Calculated properties

Ru growth on Ru(10-11) by thermal ALD, half-cycle A: Ru(tmm)(CO)3, half-cycle B: O2, doses: 10 Pa for 2 s then 100 Pa for 10 s, with 5 s purges, tmm: trimethylenemethane by a mean-field microkinetic model on RPBE//rev-vdW-DF2 (worse than guessing on published processes) (remark: this model missed its lab check; the model has no sink for the precursor's carbon, so any that stays limits growth; no sign that the precursor is stable; saturation is unsure, as dense layers rebuild the surface) → ALD process window, max. temperature (50–400 °C scanned) 400 °C